formula; space group; case; method; result
MoS2; -; isolated sheet, uniaxial strain εyy = +1.6%, y in-plane and ⊥ shortest lattice vector; PBEsol; "energy relative to the unstrained cell 2.774 meV/atom; uniaxial stress, positive in tension 2.048 N/m"
monoclinic Cd3ZnTe2Se2; Pm, No. 6; biaxially strained by -2.25% in the (001) plane; Stillinger-Weber (force field); "energy relative to the unstrained cell 8.938 meV/atom; mean in-plane stress, positive in tension -2.201 GPa"